We ran MACE-MPA-0 (machine-learned potential) on AlPbO3 (space group P-31m) and found that its lowest zone-center optical phonon frequency (negative if imaginary) is -86.62 cm^-1.
We ran HSE on ordered ZnS0.5Te0.5 (space group P3m1) (+3% uniaxial strain along [11-20]) and found that its lowest zone-center optical phonon frequency (negative if imaginary) is 36.69 cm^-1.
We ran r²SCAN on FePtNi (space group I4mm) (+0.8% biaxial strain in the (110) plane) and found that its lowest zone-center optical phonon frequency (negative if imaginary) is 120.4 cm^-1.
When LiSnAs (space group R-3m) (-3% biaxial strain in the (10-10) plane, other dimensions held) is calculated with PET-OMAD-S (machine-learned potential), the lowest zone-center optical phonon frequency (negative if imaginary) is 71.22 cm^-1.
When Mg2MnHgTe4 (space group P3m1) is calculated with HSE (remark: not the ground state), the lowest zone-center optical phonon frequency (negative if imaginary) is 23.57 cm^-1.
We ran MACE-MPA-0+D3(BJ) (machine-learned potential) on ZrSe2I2 (space group C2/m) (+2% biaxial strain in the (001) plane) and found that its lowest zone-center optical phonon frequency (negative if imaginary) is 44.99 cm^-1.
When Pt2AgB (space group R3m) is calculated with GGA-PBEsol, the lowest zone-center optical phonon frequency (negative if imaginary) is 69.40 cm^-1.
We ran GGA-PBEsol on SnSSe (space group I41md) (+1% uniaxial strain along [110]) and found that its lowest zone-center optical phonon frequency (negative if imaginary) is 49.05 cm^-1, its mean κ_lat (T = 300 K) is 4.057 W/(m K), its lattice thermal conductivity perpendicular to the c axis at 300 K is 4.122 W/(m K), its lattice thermal conductivity κL along c at 300 K is 3.928 W/(m K) and its direction-averaged lattice contribution to the thermal conductivity at 300 K with every element isotopically pure is 4.106 W/(m K).
When Mg2AlTaO6 (space group Fm-3m) is calculated with SevenNet-0 (machine-learned potential), the lowest zone-center optical phonon frequency (negative if imaginary) is -312.1 cm^-1.
When ceria (CeO2) (-1.5% biaxial strain in the (110) plane) is calculated with r²SCAN, the lowest zone-center optical phonon frequency (negative if imaginary) is 271.6 cm^-1, the relative permittivity εr (electronic contribution, averaged over directions) is 6.873 and the long-wavelength refractive index n∞ averaged over polarisation directions is 2.622. As measured, unstrained CeO2 (fluorite, Fm-3m) has an electronic permittivity of 5.31 and a refractive index of 2.1 (visible).
We ran GGA-PBEsol on GaAl3PBi3 (space group Cm) and found that its lowest zone-center optical phonon frequency (negative if imaginary) is 30.81 cm^-1.
We ran GGA-PBEsol on Ru2NiAl3 (space group P-3m1) (+4.5% biaxial strain in the (0001) plane) and found that its lowest zone-center optical phonon frequency (negative if imaginary) is 151.0 cm^-1.
We ran SevenNet-l3i5 (machine-learned potential) on AgZnGe (space group F-43m) and found that its lowest zone-center optical phonon frequency (negative if imaginary) is 94.92 cm^-1.
When SrLaRh2N2 (space group P-4m2) is calculated with PET-OMat-S (machine-learned potential), the lowest zone-center optical phonon frequency (negative if imaginary) is 78.76 cm^-1.
When Cd2Zn2Se3Te (space group Pm) (+6.75% shear strain between [001] and [010]) is calculated with PET-OMAD-S (machine-learned potential), the lowest zone-center optical phonon frequency (negative if imaginary) is 32.20 cm^-1.
We ran HSE on Zr3AgZn2 (space group P4/mmm) and found that its lowest zone-center optical phonon frequency (negative if imaginary) is 82.78 cm^-1.
We ran MACE-MPA-0 (machine-learned potential) on SrCu2O3 (space group Pmmn) (-1% uniaxial strain along [001]) and found that its lowest zone-center optical phonon frequency (negative if imaginary) is 21.32 cm^-1.
We ran MACE-MPA-0 (machine-learned potential) on RbAgH2Cl4 (space group I222) and found that its lowest zone-center optical phonon frequency (negative if imaginary) is -40.24 cm^-1.
When YNiB2 (space group Amm2) (at 4 GPa) is calculated with MACE-MPA-0 (machine-learned potential), the lowest zone-center optical phonon frequency (negative if imaginary) is 142.7 cm^-1.
When AlTaSe4 (space group P2/c) is calculated with r²SCAN, the lowest zone-center optical phonon frequency (negative if imaginary) is 18.93 cm^-1.
When Ti3NbPd2 (space group P4/mmm) is calculated with GGA-PBEsol, the lowest zone-center optical phonon frequency (negative if imaginary) is 86.06 cm^-1.
When WO3 (space group Pbcm) (+1.5% uniaxial strain along [100]) is calculated with GGA-PBEsol, the lowest zone-center optical phonon frequency (negative if imaginary) is -28.84 cm^-1.
We ran HSE on LiAlI4 (space group I-4) (-0.5% biaxial strain in the (100) plane) and found that its lowest zone-center optical phonon frequency (negative if imaginary) is 25.28 cm^-1.
When MgBeZn2Te4 (space group R3m) (-0.8% biaxial strain in the (10-10) plane) is calculated with HSE, the lowest zone-center optical phonon frequency (negative if imaginary) is 33.51 cm^-1.